DFT results

Q: What does LAK on r2SCAN geometries give for heavily B-doped GaN (P6₃mc) at a doping level of 6.1×10²⁰ cm⁻³ (1.39% of Ga replaced) (periodic neutral impurities, r2SCAN lattice of the undoped host, spin-orbit coupling neglected) (remark: not checked against measurements)?
A: The free carriers per dopant in the host bands is 0.00.